AlNaSi (P4/nmm), under biaxial strain of +1% in the (110) plane, other dimensions fixed | GGA-PBE | lowest optical phonon at the zone centre (negative if imaginary): 95.33 cm⁻¹
cubic MoO3Pb | GGA-PBEsol | lowest optical phonon at the zone centre (negative if imaginary): 41.23 cm⁻¹
scandium nitride (ScN) (P6_3/mmc) | SevenNet-l3i5 (machine-learned potential) | lowest optical phonon at the zone centre (negative if imaginary): 241.6 cm⁻¹
AlLa2O6Ru (R-3) | PET-OMat-S (machine-learned potential) | lowest optical phonon at the zone centre (negative if imaginary): 94.36 cm⁻¹
hafnium silicate (HfSiO4) (F-43m) | PET-OMat-S (machine-learned potential) | lowest optical phonon at the zone centre (negative if imaginary): 41.89 cm⁻¹
tungsten disulfide (WS2), isolated sheet, in-plane uniaxial ε = +2%, ⊥ shortest lattice translation, other dimensions kept constant | Stillinger-Weber (force field) | lowest optical phonon at the zone centre (negative if imaginary): 275.7 cm⁻¹
Al2GaSb3 (P3m1), -1.2% uniaxial deformation along [0001] | PET-OMAD-S (machine-learned potential) | lowest optical phonon at the zone centre (negative if imaginary): 42.11 cm⁻¹
gallium selenide (GaSe), isolated sheet, ε_biax = +2.4% in plane | MACE-MPA-0+D3(BJ) (machine-learned potential) | lowest optical phonon at the zone centre (negative if imaginary): 55.28 cm⁻¹